Simulation summary

shorted MIM structure with VN(001) plates and a (001)-oriented P4mm KNbO3 insulator, 17 cation planes thick, ending in KO, rock-salt VN strained to fit the film, started as one domain, polarity named as it started, planes counted from the interface that the polarization points away from / r2SCAN+rVV10 (remark: not checked against measurements; the film split into two opposed domains, so its polarization and field are only means) / mean cation Bader charge in cation plane 13: 0.83 e / mean cation Bader charge in cation plane 14: 2.79 e / mean cation Bader charge in cation plane 15: 0.83 e / mean cation Bader charge in cation plane 16: 2.72 e / mean cation Bader charge in cation plane 17: 0.81 e